DFT results

Formula, Symmetry, Case, Theory, Result
CI4, "Cmc2_1, #36", -, r2SCAN+D3(BJ), electron effective mass 1.35 m_e
UCo2Ni2Sn, "Imm2, #44", -, MACE-MPA-0 (machine-learned potential), volume 14 Å³/atom
Ag4TeSe2, "P1, #1", uniaxial strain ε = +2% along [100], PBEsol, theoretical band gap 0.0 eV
AgAuCu2In8, I4/mmm, -, MS-PBEl, formation energy -0.1 eV/atom